{"compound": "amorphous InGaZnO₄ with a low mass density of 4.75 g cm⁻³", "system": "O atom (neighbours In at 2.05 Å (which has 4 O), In at 2.10 Å (5 O), In at 2.14 Å (3 O); 2.82 Å from the defect) at an O vacancy holding one H (charge 0; as H on metal; the missing O was bonded to 2 In and 1 Ga; nearest metals Ga at 1.8 Å, In at 2.3 Å, Zn at 2.9 Å, In at 3.0 Å and Ga at 3.1 Å)", "method": "r2SCAN", "remark": "not checked against measurements; a learned potential made the glass; this form is never the stable one in HSE06", "A_iso(¹⁷O) [MHz]": -110, "principal value of A(¹⁷O) with the smallest magnitude [MHz]": -96.0, "intermediate-magnitude principal value of the ¹⁷O hyperfine tensor [MHz]": -97.0, "principal ¹⁷O hyperfine coupling constant of largest magnitude [MHz]": -137}